Na₂UF₆ [#71] was studied in r2SCAN+U, where its vibrational Helmholtz free energy at 50 K equals 42 meV/atom, its vibrational Helmholtz free energy at 100 K equals 40 meV/atom, its vibrational Helmholtz free energy at 200 K equals 25 meV/atom, its vibrational Helmholtz free energy at 298 K equals 1 meV/atom, its vibrational Helmholtz free energy at 600 K equals -114 meV/atom and its vibrational Helmholtz free energy at 1000 K equals -324 meV/atom.
L10 FeNi [P4/mmm] was studied in r2SCAN, where its vibrational Helmholtz free energy at 50 K equals 38 meV/atom, its vibrational Helmholtz free energy at 100 K equals 36 meV/atom, its vibrational Helmholtz free energy at 200 K equals 23 meV/atom, its vibrational Helmholtz free energy at 298 K equals -1 meV/atom, its vibrational Helmholtz free energy at 600 K equals -115 meV/atom and its vibrational Helmholtz free energy at 1000 K equals -326 meV/atom.